Calculated properties

We ran B3LYP-D4/C-PCM on the first intermediate in the aqueous cleavage of the Si-P bond of SiH2(OH)-PH2 (a cluster model of phosphorus-doped silicon) by water (helped by NH3) (3 further explicit waters, etchant at 1 mol/L, associative path; at this point: adduct) and found that its Si–P distance to the leaving group is 2.460 Å.
We ran LAK on r2SCAN geometries on an In atom (bonded to 6 O; 3.96 Å from the defect) at an O vacancy holding one H (charge -1; as H on metal; the missing O was bonded to 1 Ga and 2 Zn; nearest metals Zn at 1.4 Å, Ga at 1.8 Å, Zn at 2.0 Å, Zn at 3.4 Å and In at 3.6 Å) in amorphous InGaZnO_x (In/Ga/Zn molar ratio 1/1/4) (remark: such values missed their lab check, which had only other elements; a learned potential made the glass; it may ionize in a larger cell; metals trap two of the electrons, and in HSE06 such forms are almost never as stable as charge +1) and found that its ¹¹⁵In NQCC (C_Q) is 226 MHz.